Ni3Si (space group Pm-3m), L12 structure, in tension along [110], other stresses relaxed by r²SCAN (remark: past the first instability in r2SCAN) => volume change (at 12.5% tensile strain) 3.6 %
IrSi (space group Pnma), MnP-type structure, axes b < a < c, in tension along [100], other stresses relaxed by r²SCAN => volume change (at 6.2% tensile strain) 1.5 %, volume change (at 7.5% tensile strain) 0.3 %
columbium (Nb) (space group Im-3m), (110)[001] shear loading, all other σ<sub>ij</sub> = 0 by r²SCAN => volume change (at 1.4% shear strain) 0.0 %, volume change (at 2.4% shear strain) 0.0 %
elemental ruthenium (Ru) (space group P6<sub>3</sub>/mmc), ordered alloy with Pb on 1 of 16 Ru sites, cell formula Ru<sub>15</sub>Pb, SG P-6m2, charge 0, tensile axis [0001], other σ<sub>ij</sub> = 0 by r²SCAN (remark: run without spin, though a magnetic state lies lower at the highest stress) => volume change (at 1% tensile strain) 0.5 %, volume change (at 2.5% tensile strain) 1.3 %, volume change (at 5% tensile strain) 2.7 %, volume change (at 7.5% tensile strain) 4.2 %, volume change (at 8.8% tensile strain) 4.9 %, volume change (at 10% tensile strain) 5.6 %
cobalt monoaluminide (CoAl) (space group Pm-3m), uniaxial strain ε<sub>zz</sub>, z ⊥ (111), ε<sub>xx</sub> = ε<sub>yy</sub> = ε<sub>xy</sub> = 0 by r²SCAN (remark: run without spin, though a magnetic state lies lower at the highest stress) => volume change (at 36% tensile strain) 36.0 %
trisilicon tetranitride (Si<sub>3</sub>N<sub>4</sub>) (space group P31c), α-Si<sub>3</sub>N<sub>4</sub>-type structure, pulled along [0001], all other stress components zero by r²SCAN => volume change (at 30% tensile strain) 14.1 %
Al3Sc (space group Pm-3m), L12 structure, under a constant hydrostatic tension of 2 GPa, in tension along [100], other stresses relaxed, stress and strain counted from the hydrostatic state by r²SCAN (remark: past the first instability in r2SCAN) => volume change (at 27.5% tensile strain) 20.2 %, volume change (at 30% tensile strain) 22.2 %, volume change (at 32.5% tensile strain) 24.1 %, volume change (at 35% tensile strain) 25.8 %
zirconium(IV) oxide (ZrO<sub>2</sub>) (space group P2<sub>1</sub>/c), baddeleyite structure, a < b < c, β = 99°, (110)[001] shear, all other stress components relaxed by r²SCAN => volume change (at 1.4% shear strain) -0.1 %, volume change (at 3.5% shear strain) -0.3 %, volume change (at 7% shear strain) -0.5 %, volume change (at 8.8% shear strain) -0.6 %, volume change (at 10.5% shear strain) -0.7 %, volume change (at 12.2% shear strain) -0.8 %
cobalt disilicide (CoSi<sub>2</sub>) (space group Fm-3m), CaF2-type lattice under a superposed triaxial tension of 2 GPa, sheared in the (001) plane in the [110] direction, other stresses relaxed, referenced to the hydrostatic state by r²SCAN (remark: the structure may change to another form before the highest stress; past the first instability in r2SCAN) => volume change (at 31.5% shear strain) 3.7 %, volume change (at 35% shear strain) 4.7 %, volume change (at 38.5% shear strain) 5.9 %, volume change (at 40.2% shear strain) 6.7 %, volume change (at 42% shear strain) 12.2 %
NbN (space group Fm-3m), in tension along [211], other stresses relaxed by r²SCAN (remark: in r2SCAN the structure is unstable, or nearly so, even before it's strained) => volume change (at 1% tensile strain) 0.2 %, volume change (at 2.5% tensile strain) 0.6 %, volume change (at 5% tensile strain) 1.3 %, volume change (at 7.5% tensile strain) 1.9 %, volume change (at 10% tensile strain) 2.2 %, volume change (at 12.5% tensile strain) 2.7 %
carborundum (SiC) (space group P6<sub>3</sub>mc), wurtzite, uniaxial tension along [0001], all other stress components relaxed by r²SCAN => volume change (at 1% tensile strain) 0.9 %, volume change (at 2.5% tensile strain) 2.2 %, volume change (at 5% tensile strain) 4.4 %, volume change (at 7.5% tensile strain) 6.8 %, volume change (at 10% tensile strain) 9.2 %, volume change (at 12.5% tensile strain) 11.7 %